Computed values

| crystal | space group | case | theory | remark | substitution energy [eV] |
|---|---|---|---|---|---|
| Au2V4CN | #164 | substitutional Si on the C site, 1 in 4 | HSE06 | - | 4.19 |
| Co2B | #140 | substitutional Au on the Co site, 1 in 16 | PBEsol | - | 2.10 |
| BaAg2SnSe3Te | P1 | In substituting for Sn, 1 in 4 | PBEsol | doubtful | -0.24 |
| spinel Ga2ZnO4 | #227 | substitutional Hf on the Ga site, 1 in 8 | HSE06 | - | -1.58 |